DFT results

formula & symmetry & case & method & work function φ [eV] \\
\hline
NbW2 & I4/mmm & (110) surface & r²SCAN & 4.63 \\